First-principles data

At the r2SCAN+rVV10 level, Ac<sub>3</sub>Ge<sub>2</sub>C<sub>12</sub> (space group No. 164) shows a theoretical density of 6.18 g/cm³, a formation energy with respect to competing phases of 23 meV atom⁻¹, a cohesive energy of 6.83 eV/atom and a density of states at the Fermi energy of 0.30 per eV per atom.

According to r2SCANh, Mg<sub>2</sub>Cr<sub>8</sub>Pd<sub>9</sub>Pt<sub>4</sub>Cd (space group No. 123) has a theoretical density of 10.70 g/cm³ and a formation energy with respect to competing phases of 17 meV atom⁻¹.

At the r2SCAN meta-GGA level, TiSi<sub>2</sub>O<sub>6</sub> (space group No. 15) shows a theoretical density of 2.64 g/cm³, a formation energy with respect to competing phases of 51 meV atom⁻¹ and a cohesive energy of 6.52 eV/atom.

At the r2SCAN meta-GGA level, MgIrSn (space group No. 70) shows a theoretical density of 9.54 g/cm³, a formation energy with respect to competing phases of 51 meV atom⁻¹, a cohesive energy of 4.39 eV/atom and a density of states at the Fermi energy of 0.31 per eV per atom.

At the r2SCAN meta-GGA level, Sr<sub>2</sub>Pa<sub>3</sub>Hf<sub>5</sub>N<sub>10</sub> (space group No. 12) shows a theoretical density of 11.67 g/cm³, a formation energy with respect to competing phases of 45 meV atom⁻¹, a cohesive energy of 6.84 eV/atom and a density of states at the Fermi energy of 0.36 per eV per atom.

According to r2SCAN meta-GGA, Mn18Al27Si8 (space group P4mm) (no spin) has a theoretical density of 4.84 g/cm³, a cohesive energy of 3.75 eV/atom and a density of states at the Fermi energy of 1.04 per eV per atom.

According to r2SCAN meta-GGA, InGaN2 (space group C222) has a theoretical density of 6.61 g/cm³, a formation energy with respect to competing phases of 50 meV atom⁻¹ and a cohesive energy of 4.03 eV/atom.

At the r2SCAN+rVV10 level, Cs<sub>3</sub>RbH<sub>2</sub> (space group No. 166) shows a theoretical density of 2.69 g/cm³, a formation energy with respect to competing phases of 64 meV atom⁻¹, a cohesive energy of 1.44 eV/atom and a density of states at the Fermi energy of 0.41 per eV per atom.

According to DFT (PBEsol), VCoB<sub>3</sub> (space group No. 63) has a theoretical density of 6.19 g/cm³, a formation energy with respect to competing phases of -4 meV atom⁻¹ and a density of states at the Fermi energy of 0.34 per eV per atom.

According to r2SCAN+U+rVV10, Tl<sub>23</sub>Cu<sub>8</sub>MoBr<sub>48</sub> (space group No. 2) has a theoretical density of 6.51 g/cm³ and a formation energy with respect to competing phases of 16 meV atom⁻¹.

At the r2SCAN+rVV10 level, CaSnTe<sub>2</sub> (space group No. 166) shows a theoretical density of 5.35 g/cm³ and a cohesive energy of 3.75 eV/atom.

At the r2SCAN meta-GGA level, Rb<sub>2</sub>CuI<sub>3</sub> (space group No. 62) shows a theoretical density of 4.24 g/cm³, a formation energy with respect to competing phases of 14 meV atom⁻¹ and a cohesive energy of 2.74 eV/atom.

According to r2SCAN+rVV10, BaZnSe<sub>2</sub> (space group No. 62) has a theoretical density of 5.40 g/cm³ and a cohesive energy of 3.91 eV/atom.

At the r2SCAN meta-GGA level, CdS (cadmium(II) sulfide) (space group No. 65) shows a theoretical density of 5.34 g/cm³, a formation energy with respect to competing phases of 134 meV atom⁻¹ and a cohesive energy of 2.69 eV/atom. As measured, CdS (P63mc) has a density of 4.9 g/cm³ and a cohesive energy of 132 kcal/mol.

At the r2SCAN meta-GGA level, YRh<sub>3</sub>O<sub>6</sub> (space group No. 12) shows a theoretical density of 6.61 g/cm³, a formation energy with respect to competing phases of 62 meV atom⁻¹ and a cohesive energy of 5.36 eV/atom.

According to r2SCAN meta-GGA, Fe<sub>4</sub>CoGa<sub>2</sub> (space group No. 166) has a theoretical density of 8.26 g/cm³, a formation energy with respect to competing phases of 64 meV atom⁻¹, a cohesive energy of 4.25 eV/atom and a density of states at the Fermi energy of 0.61 per eV per atom.